Calculated properties

[r²SCAN+rVV10] (2×2)-O_hcp/Ru(0001) at θ_O = 0.25, surface Ru atom (bonded to H and 9 Ru, and to Si of the adsorbate; 1.1 Å below the adsorbate-free surface's top heavy atom) beside reacted SiH3(NiPr2) (split into C6H14NSi (on O and Ru) and 3 × H (on Ru)), coverage 0.99 × 10¹⁴ cm⁻² (remark: other products may be lower): bonded Ru–H distance = 1.66 Å, min. Ru-Ru bond distance = 2.58 Å, d_max(Ru–Ru) = 2.81 Å, Ru–Si(ads) bond length = 2.41 Å